{"compound": "MoRh4Pt4", "space_group": "I4/mmm", "method": "r²SCAN+SOC", "remark": "doubtful: it includes the strain energy of another functional's geometry", "formation enthalpy [eV/atom]": -0.2}
{"compound": "TiHfAsP", "space_group": "P-3m1, no. 164", "method": "PET-MAD-S 1.6 (machine-learned potential)", "formation enthalpy [eV/atom]": -1.3}
{"compound": "Au2RhSc", "space_group": "I4/mmm, no. 139", "method": "r2SCAN", "formation enthalpy [eV/atom]": -0.7}
{"compound": "Ti3MoC4", "space_group": "R-3m", "method": "PBEsol", "formation enthalpy [eV/atom]": -0.7}
{"compound": "AlPd2", "space_group": "I4/mmm, no. 139", "method": "HSE06", "remark": "doubtful: it includes the strain energy of another functional's geometry", "formation enthalpy [eV/atom]": -1.0}
{"compound": "VTiSi4", "space_group": "F222", "method": "PBEsol", "formation enthalpy [eV/atom]": -0.6}
{"compound": "Mo3W2Ta4", "space_group": "P-3m1, no. 164", "method": "GAM", "remark": "doubtful: it includes the strain energy of another functional's geometry", "formation enthalpy [eV/atom]": -0.1}
{"compound": "InAlGa4Sc2O12", "space_group": "C2, no. 5", "method": "PBEsol", "formation enthalpy [eV/atom]": -2.4}
{"compound": "Ag2RhZr", "space_group": "I4/mmm, no. 139", "method": "r2SCAN", "formation enthalpy [eV/atom]": -0.4}
{"compound": "Cu2NiGeO5", "space_group": "C2/m", "method": "r2SCAN", "formation enthalpy [eV/atom]": -1.2}
{"compound": "AgHS", "space_group": "Aem2, no. 39", "method": "r²SCAN+D3(BJ)", "formation enthalpy [eV/atom]": -0.2}
{"compound": "Li2HgSnS3Te", "space_group": "Cm", "method": "HSE06", "formation enthalpy [eV/atom]": -0.7}
{"compound": "CaSrBa2Se3S", "space_group": "P1, no. 1", "method": "r²SCAN+rVV10", "remark": "doubtful: it includes the strain energy of another functional's geometry", "formation enthalpy [eV/atom]": -2.4}
{"compound": "TlHgCsCl6", "space_group": "P312, no. 149", "method": "PBEsol", "formation enthalpy [eV/atom]": -1.0}
{"compound": "BaGeAs", "space_group": "P-6m2, no. 187", "method": "r2SCAN", "formation enthalpy [eV/atom]": -0.7}
{"compound": "In2SSe2", "space_group": "C2/m", "method": "TM", "remark": "doubtful: it includes the strain energy of another functional's geometry", "formation enthalpy [eV/atom]": -0.5}